Calculated properties

Within r²SCAN, a (112̄0) slab of Sc₄Pt₂AgZn (No. 166) (film thickness 4.7 Å) is found to have a density of states within about 0.2 eV of the Fermi energy of 0.851 states/eV per atom.

half-Heusler HoPdBi was studied in HSE, where its density of states within about 0.2 eV of the Fermi energy equals 1.788 states/eV per atom, its spin polarization P close to the Fermi level equals -81.60 % and its maximum local spin moment equals 3.448 μB.

Within optB86b-vdW, the (110) surface of SrRh2SiGe (P4/nmm) (6.3 Å film) is found to have a density of states within about 0.2 eV of the Fermi energy of 0.627 states/eV per atom.

A (001) slab of Pd₄As (No. 114) (film thickness 5.7 Å) was studied in HSE, where its density of states within about 0.2 eV of the Fermi energy equals 0.350 states/eV per atom.

A (111) slab of La₆NiSn₂ (No. 225) (film thickness 17.6 Å) was studied in GGA-PBEsol, where its density of states within about 0.2 eV of the Fermi energy equals 1.134 states/eV per atom.

Within mTASK, Ru₂Al₃ (No. 139) is found to have a density of states within about 0.2 eV of the Fermi energy of 0.211 states/eV per atom.

A (100) slab of MgNi₆In₅ (No. 12) (film thickness 19.6 Å) was studied in r²SCAN, where its density of states within about 0.2 eV of the Fermi energy equals 0.528 states/eV per atom.

Y₂SbTe (No. 123) was studied in TM, where its density of states within about 0.2 eV of the Fermi energy equals 0.379 states/eV per atom and its mean carrier speed at the Fermi energy equals 7.115 10⁵ m/s.

Sr₂MgIn₂ (No. 127) was studied in r²SCAN, where its density of states within about 0.2 eV of the Fermi energy equals 0.698 states/eV per atom.

Within HSE, the (001) surface of HfPdAu2 (Pmmn) (5.0 Å film) is found to have a density of states within about 0.2 eV of the Fermi energy of 0.401 states/eV per atom.

Within GGA-PBEsol, a (101) slab of Sc₃Au₂Cu (No. 123) (film thickness 6.3 Å) is found to have a density of states within about 0.2 eV of the Fermi energy of 0.952 states/eV per atom.

The (001) surface of Ag2Zn8Ga (C2/m) (19.0 Å film) was studied in GGA-PBEsol, where its density of states within about 0.2 eV of the Fermi energy equals 0.273 states/eV per atom.

A (110) slab of YSc₄ (No. 87) (film thickness 10.4 Å) was studied in r²SCAN, where its density of states within about 0.2 eV of the Fermi energy equals 1.911 states/eV per atom.

A (010) slab of Ca₃Ga₄Al₂ (No. 12) (film thickness 4.4 Å) was studied in HSE, where its density of states within about 0.2 eV of the Fermi energy equals 0.550 states/eV per atom.

Within SOGGA, a (100) film of Zr4N5 (about 11 Å thick, with C for the outermost N) is found to have a density of states within about 0.2 eV of the Fermi energy of 0.147 states/eV per atom.

A (010)-oriented film of La₆Ag₅Al (thickness ≈ 8 Å, indexed as {110} in the underlying cubic cell, Zn substituted for the outermost Ag) was studied in HLE17 (remark: doubtful), where its density of states within about 0.2 eV of the Fermi energy equals 1.935 states/eV per atom.

Y4InSnC2 (P-6m2) was studied in BEEF-vdW, where its density of states within about 0.2 eV of the Fermi energy equals 0.536 states/eV per atom.

Within GGA-PBEsol, a (100)-oriented film of LaNiCuSi₂ (approximately 8 Å thick, indexed in the ordered unit cell, with Ag on the outermost Cu sites) is found to have a density of states within about 0.2 eV of the Fermi energy of 0.585 states/eV per atom.

Within r²SCAN, a (101̄0) slab of BaIrGa₂ (No. 194) (film thickness 7.4 Å) is found to have a density of states within about 0.2 eV of the Fermi energy of 0.918 states/eV per atom.

A (100) slab of Mg₃La₂Co₂ (No. 12) (film thickness 9.9 Å) was studied in r²SCAN, where its density of states within about 0.2 eV of the Fermi energy equals 0.779 states/eV per atom, its spin polarization P close to the Fermi level equals -4.65 % and its maximum local spin moment equals 1.360 μB.

Within HSE, a (010) slab of Sc₇Co₂S₂ (No. 44) (film thickness 13.5 Å) is found to have a density of states within about 0.2 eV of the Fermi energy of 0.528 states/eV per atom.

Within GGA-PBEsol, a (100) slab of WSi₂C₃ (No. 44) (film thickness 9.1 Å) is found to have a density of states within about 0.2 eV of the Fermi energy of 0.309 states/eV per atom.

A (001) slab of LaPd₄Ge₂ (No. 136) (film thickness 7.9 Å) was studied in WC, where its density of states within about 0.2 eV of the Fermi energy equals 0.771 states/eV per atom.

A (001)-oriented film of Cu₂Al (roughly 11 Å in thickness, outermost Al sites occupied by In) was studied in GGA-PBEsol, where its density of states within about 0.2 eV of the Fermi energy equals 0.354 states/eV per atom.